First-principles data

When Mg4RhNi [P4/mmm] is calculated with DFT (LDA) (remark: doubtful), the mean density of states in a window of roughly ±0.2 eV centred on E$_F$ is 0.373 states/eV per atom.

When AlMg$_2$Si [#38] is calculated with DFT-HSE06, the mean density of states in a window of roughly ±0.2 eV centred on E$_F$ is 0.195 states/eV per atom and the mean carrier speed at the Fermi energy is 9.431 10⁵ m/s.

When Ag3InSnBi [R3] is calculated with DFT-r2SCAN (remark: doubtful), the mean density of states in a window of roughly ±0.2 eV centred on E$_F$ is 0.283 states/eV per atom.

We ran DFT-HSE06 on ZnNiLaGe [#160] and found that its mean density of states in a window of roughly ±0.2 eV centred on E$_F$ is 0.473 states/eV per atom and its mean carrier speed at the Fermi energy is 5.104 10⁵ m/s.